Task: estimate the r²SCAN result for a free-standing 4.93 nm thick (0001) film of MoP (P-6m2) (31 atomic layers, both faces Mo-terminated, 300 K, current along [11-20], by projection on atomic spheres).
Answer: proportion of the total ballistic conductance G_bal in atomic plane 7 from the top (a plane of molybdenum) 5.4 %, proportion of the total ballistic conductance G_bal in atomic plane 8 from the top (a plane of phosphorus) 0.4 %, proportion of the total ballistic conductance G_bal in atomic plane 9 from the top (a plane of molybdenum) 5.3 %, proportion of the total ballistic conductance G_bal in atomic plane 10 from the top (a plane of phosphorus) 0.3 %, proportion of the total ballistic conductance G_bal in atomic plane 11 from the top (a plane of molybdenum) 5.4 % and proportion of the total ballistic conductance G_bal in atomic plane 12 from the top (a plane of phosphorus) 0.3 %

Task: estimate the r²SCAN result for a free-standing 3.92 nm thick (111) film of Cu (Fm-3m) (19 atomic layers, 300 K, current along [10-1], by projection on atomic spheres).
Answer: G_layer/G_total (ballistic, layer 1 from the top) 5.5 %, G_layer/G_total (ballistic, layer 2 from the top) 5.1 %, G_layer/G_total (ballistic, layer 3 from the top) 5.3 %, G_layer/G_total (ballistic, layer 4 from the top) 5.2 %, G_layer/G_total (ballistic, layer 5 from the top) 5.3 % and G_layer/G_total (ballistic, layer 6 from the top) 5.3 %

Task: estimate the r²SCAN result for a free-standing 0.81 nm diameter [110] nanowire of Rh (Fm-3m) (10 atoms per repeat, 300 K, current along the wire, by projection on atomic spheres) (remark: magnetic here, unlike the bulk, perhaps spuriously; functionals differ widely on its moments; a lower magnetic state may have been missed).
Answer: fraction of the ballistic conductance carried by undercoordinated atoms 77.0 %

Task: estimate the r²SCAN result for a freestanding (111) thin film (t = 4.95 nm) of Al3 Sc1 (Pm-3m) (21-layer slab at 300 K, current in the [10-1] direction, from site projections within atomic spheres).
Answer: relative contribution of atomic layer 7 from the top (aluminum and scandium) to the ballistic conductance 4.9 %, relative contribution of atomic layer 8 from the top (aluminum and scandium) to the ballistic conductance 5.1 %, relative contribution of atomic layer 9 from the top (aluminum and scandium) to the ballistic conductance 5.1 %, relative contribution of atomic layer 10 from the top (aluminum and scandium) to the ballistic conductance 5.1 % and relative contribution of atomic layer 11 from the top (aluminum and scandium) to the ballistic conductance 5.1 %

Q: What does r²SCAN give for a freestanding (100) thin film (t = 0.63 nm) of Mo (Im-3m) (4-atomic-layer slab, ordered Cl adsorption on the top side at 10.1 × 10¹⁴ atoms/cm², conduction along [001] at 300 K, site-projected within atomic spheres) (remark: the adsorbed atoms are so close that they probably repel and overlap)?
A: The G_ads/G_total (ballistic, adsorbed Cl) is 1.8 %, the G_layer/G_total (ballistic, layer 1 from the top) is 19.5 %, the G_layer/G_total (ballistic, layer 2 from the top) is 17.8 %, the G_layer/G_total (ballistic, layer 3 from the top) is 14.9 % and the G_layer/G_total (ballistic, layer 4 from the top) is 45.9 %.

Q: What does r²SCAN give for a freestanding (100) thin film (t = 1.71 nm) of Al1 Pt1 (P213) (thickness 14 atomic layers, Al and Pt outermost on each face, cut 0.92 Å above the subsurface Al/Pt layer, 300 K, current flow in the less conducting <100> direction of the film plane, resolved by atomic-sphere projection)?
A: The relative contribution of atomic layer 13 from the top (aluminum and platinum) to the ballistic conductance is 12.4 % and the relative contribution of atomic layer 14 from the top (aluminum and platinum) to the ballistic conductance is 11.6 %.

Task: estimate the r²SCAN result for a freestanding (100) thin film (t = 1.95 nm) of Al1 Ir1 (Pm-3m) (13 atomic planes, both outermost planes Al, [010] transport at 300 K, from projections onto atom-centered spheres) (remark: the relaxation wasn't fully converged; magnetic here, unlike the bulk, perhaps spuriously).
Answer: proportion of the total ballistic conductance G_bal in atomic plane 7 from the top (a plane of aluminum) 0.7 %

Q: What does r²SCAN give for a freestanding (111) thin film (t = 1.91 nm) of Au (Fm-3m) (8-layer slab at 300 K, current in the [10-1] direction, from site projections within atomic spheres)?
A: The G_layer/G_total (ballistic, layer 1 from the top) is 13.3 %, the G_layer/G_total (ballistic, layer 2 from the top) is 12.1 %, the G_layer/G_total (ballistic, layer 3 from the top) is 12.3 % and the G_layer/G_total (ballistic, layer 4 from the top) is 12.3 %.